Calculated properties

With ωB97M-V/SMD//B3LYP-D4, we obtain for the aqueous cleavage of the Si-O bond of Si(OSiH3)(OH)2-OH (a cluster model of SiO2) by HF2⁻ with NH4⁺ (3 further explicit waters, etchant at 1 mol/L, its parts already together, associative path) (remark: this method missed its lab check) a product complex (PC) electronic energy relative to infinitely separated reactants of -65.1 kJ/mol.
With ωB97M-V/SMD//B3LYP-D4, we obtain for the aqueous cleavage of the Si-B bond of SiH2(OH)-BH3⁻ (a cluster model of boron-doped silicon) by F⁻ with NH4⁺ (1 M pre-complexed etchant, +3 explicit H2O, direct reaction, no adduct formed) (remark: this method missed its lab check) a product complex (PC) electronic energy relative to infinitely separated reactants of -121.0 kJ/mol.
With ωB97M-V/SMD//B3LYP-D4, we obtain for the aqueous cleavage of the Si-O bond of Si(CF<sub>3</sub>)(OH)<sub>2</sub>-OSiH<sub>3</sub> (a cluster model of a low-k film or a silane's monolayer) by H<sub>3</sub>PO<sub>4</sub> (with 3 extra explicit water molecules and 1 M etchant, via an associative route) (remark: this method missed its lab check) a product complex (PC) electronic energy relative to infinitely separated reactants of -43.2 kJ/mol.
With ωB97M-V/SMD//B3LYP-D4, we obtain for the aqueous cleavage of the Si-O bond of Si(C2H5)(OH)2-OSiH3 (a cluster model of a low-k film or a silane's monolayer) by water (helped by H3PO4) (3 further explicit waters, etchant at 1 mol/L, associative path) (remark: this method missed its lab check) a product complex (PC) electronic energy relative to infinitely separated reactants of -26.2 kJ/mol.
With ωB97M-V/SMD//B3LYP-D4, we obtain for H<sub>2</sub>PO<sub>4</sub>⁻-mediated Si–O bond scission in the SiO<sub>2</sub> model cluster Si(OSiH<sub>3</sub>)<sub>2</sub>(OH)-OH in water (with 3 extra explicit water molecules and 1 M etchant, via an associative route) (remark: this method missed its lab check) a product complex (PC) electronic energy relative to infinitely separated reactants of -58.5 kJ/mol.
Calculations on the aqueous cleavage of the Sn-O bond of Sn(OH)-OSnOH (a cluster model of SnO) by H2O2 (keeping its O-O bond) (3 further explicit waters, etchant at 1 mol/L, a path on which the metal first binds the new group) with ωB97M-V/SMD//B3LYP-D4 (remark: this method missed its lab check; includes the metal's uptake of water; the metal may hold too few waters; forms with a further bridge, which can be much lower, were left out) yield a product complex (PC) electronic energy relative to infinitely separated reactants of -125.1 kJ/mol.
With ωB97M-V/SMD//B3LYP-D4, we obtain for the rupture of the Si–N linkage upon OH⁻ attack on Si(OH)<sub>3</sub>–NHSiH<sub>3</sub> (a molecular model of silicon nitride) in aqueous media (with 2 extra explicit water molecules and 1 M etchant, via an associative route) (remark: this method missed its lab check) a product complex (PC) electronic energy relative to infinitely separated reactants of -107.1 kJ/mol.
Calculations on OH⁻-induced Ge–Ge cleavage of Ge(GeH<sub>3</sub>)(OH)<sub>2</sub>-GeH<sub>3</sub> in water (cluster model for Ge) (1 extra explicit H2O, 1 M etchant, associative mechanism) with ωB97M-V/SMD//B3LYP-D4 (remark: this method missed its lab check; with so few waters the separated reactants lie too high, so the etchant seems too reactive) yield a product complex (PC) electronic energy relative to infinitely separated reactants of -57.5 kJ/mol.
Calculations on the aqueous oxidation of the Si-As bond of SiH2(OH)-AsH2 (a cluster model of arsenic-doped silicon) by H2O2 with F⁻ (1 mol dm⁻³ preassociated etchant, 3 further water molecules treated explicitly, oxidation in more than one elementary step) with ωB97M-V/SMD//B3LYP-D4 (remark: this method missed its lab check) yield a product complex (PC) electronic energy relative to infinitely separated reactants of -432.6 kJ/mol.
With ωB97M-V/SMD//B3LYP-D4, we obtain for the hydrolysis of the Si-Si bond in Si(OH)<sub>3</sub>-SiH<sub>2</sub>F (a cluster model of silicon) in aqueous solution (+3 explicit H2O, pure H2O, associative) (remark: this method missed its lab check) a product complex (PC) electronic energy relative to infinitely separated reactants of -156.4 kJ/mol.
With ωB97M-V/SMD//B3LYP-D4, we obtain for F⁻ attack, with NH<sub>4</sub>⁺, on the Si-Si bond of SiH(OH)-Si in water, at an edge site of a ten-atom Si cluster capped with H that models a Si(100) surface (3 additional explicit water molecules, 1 M preassociated etchant, associative pathway) (remark: this method missed its lab check) a product complex (PC) electronic energy relative to infinitely separated reactants of -102.4 kJ/mol.
Calculations on the aqueous cleavage of the Si-C bond of SiF3-CH=CH2 (a cluster model of a low-k film, as made or after a plasma) by water (3 further explicit waters, in pure water, associative path) with ωB97M-V/SMD//B3LYP-D4 (remark: this method missed its lab check) yield a product complex (PC) electronic energy relative to infinitely separated reactants of -114.2 kJ/mol.